Computed values

CuNb13O33 [C2/m], Mg on Cu's site / HSE06 (remark: By its imaginary polar vibration the perfect crystal would distort at 0 K, and these numbers are for the undistorted form) / ε(1+/0) − E_v 1.97 eV / E_c − ε(1+/0) 0.00 eV
orthorhombic BaZnSnS4 [Fdd2], Vac_Sn defect, 16b position, fractional coordinates 0.07, 0.38, 0.29 / r2SCAN+rVV10 with HSE06 band edges (remark: further charges may be stable) / ε(2+/0) − E_v 1.09 eV / E_c − ε(2+/0) 2.32 eV / ε(0/2-) − E_v 2.34 eV / E_c − ε(0/2-) 1.07 eV / ε(2-/3-) − E_v 2.98 eV / E_c − ε(2-/3-) 0.44 eV
hexagonal BaGeSi3O9 [P-6c2], Al_Ge defect / HSE06 (remark: further charges may be stable) / ε(0/1-) − E_v 0.80 eV / E_c − ε(0/1-) 5.20 eV
tetragonal Mg2HgZnS4 [I-42m], Sm_Hg defect / r2SCAN with HSE06 band edges (remark: 4f levels left out) / ε(1+/0) − E_v 2.75 eV / E_c − ε(1+/0) 0.04 eV